Calculated properties

Compound & Symmetry & Functional & Bulk modulus B [GPa] \\
\hline
PbLa4Ti4O15 & P-3c1 & GGA-PBEsol & 170 \\
Fe4Pd3Au & I4/mmm & r²SCAN & 176 \\
CoSbTe & Pca21 & r²SCAN & 100 \\
Co3FeNi2 & Cmmm & r²SCAN & 207 \\